Calculations on the (11-20) surface of FrYO2 (P63/mmc) (7.1 Å film) with r²SCAN yield a calculated Eg^dir of 2.280 eV.
With PET-OMat-S (machine-learned potential), we obtain for Ag2HgGeS3Se (Cm) a K0 of 49 GPa.
With r²SCAN, we obtain for the neutral H_i defect in Ag1 Cu3 Pt1 (I4mm) (25-atom cell, from the pure elements) an E_form of 0.22 eV.
Calculations on Hg1 Pb2 S5 Sn2 (Cm) with LDA (remark: doubtful: it includes the strain energy of another functional's geometry) yield a ΔHf of -0.52 eV per atom.
Calculations on V2CuNi (C2/m) with PBEsol (remark: doubtful: the cell and its end members may not have kept one structure) yield a ΔH_mix relative to VNi (Pmma) and VCu (Pmma) of 13.59 meV per atom.
With rVV10, we obtain for an isolated sheet of Nb1 S10 Sn2 Ti2 (C2/m) (1 layer) a cleaving energy of 0.39 J/m2.
Calculations on Al1 C1 Cr1 Zr1 (11-20) (P-6m2) (7.7 Å film) with r²SCAN (remark: doubtful) yield a work function φ of 3.25 eV.
With HSE12s, we obtain for CaFe2Si2 (I4/mmm) a calculated band gap of 0.00 eV.